Calculated properties

When anatase TiO2(001) following replacement of oxygen by fluorine on the bare surface, 3.1 O/nm² removed and 2 F added per O (lateral cell area of 1.28 nm²) is calculated with r2SCAN+rVV10 (remark: from a provisional projection; the starting surface has a lower form), the ⟨ICOHP⟩ of F–Ti bonds, added F bound to 1 Ti is -6.44 eV and the ICOBI-derived mean bond order of F–Ti bonds formed by added F having 1 Ti in the first coordination shell is 0.95.